First-principles data

Within EAM (force field), hcp elemental iron (+3% [1-100] uniaxial strain, lateral dimensions fixed) is found to have an energy relative to the unstrained cell of 3.197 meV/atom and a uniaxial stress, positive in tension of 3.100 GPa.

Within vdW-DF-cx, HgI [I4/mmm] (-2% biaxial strain in the (001) plane) (remark: doubtful: it relaxed to a cell whose proportions differ from the given one's by over 8%) is found to have a calculated smallest direct gap of 1.497 eV.

Within LDA, W<sub>2</sub>VSe<sub>4</sub>Te<sub>2</sub> [P3m1] is found to have a density of states within about 0.2 eV of the Fermi level of 0.434 states/eV per atom, a spin polarisation near the Fermi level of -2.66 % and a largest spin moment on one atom of 0.378 μB.

Pb<sub>4</sub>SnS<sub>3</sub>Se<sub>2</sub> [I4/mmm] was studied in PBEsol, where its volume equals 26.4 Å³/atom.

Au<sub>6</sub>In<sub>2</sub>Bi [C2/m] was studied in r2SCAN, where its density equals 14.66 g/cm³, its mean distance to the nearest neighbour equals 2.814 Å, its lattice constant a equals 5.008 Å, its lattice constant b equals 16.55 Å, its lattice constant c equals 4.966 Å and its β of the conventional cell equals 116.8 °.

Within PBEsol, LaAu<sub>4</sub>Ge<sub>3</sub> [P4/mmm] is found to have a volume of 19.9 Å³/atom.

YSc2GaC [P4/mmm] was studied in LDA, where its density of states within about 0.2 eV of the Fermi level equals 0.287 states/eV per atom.

Within PBEsol, NiAl<sub>2</sub>Cu<sub>5</sub> [Pmmm] is found to have a formation energy of -0.16 eV/atom.